First-principles data

r²SCAN+rVV10 with HSE06 band edges predicts that P6/mmm ZrB2(0001) on Fm-3m Li3Sb(111), fit 3 (remark: this method failed a lab check: a barrier's change between two metals on one substrate) has an electron Schottky barrier of 1.15 eV and a hole Schottky barrier of -0.118 eV.
r²SCAN+rVV10 with HSE06 band edges predicts that fcc Pt(111) on a trigonal Te(10-10) substrate (remark: this method failed a lab check: a barrier's change between two metals on one substrate) has an electron Schottky barrier of 0.341 eV and a hole Schottky barrier of 0.0704 eV.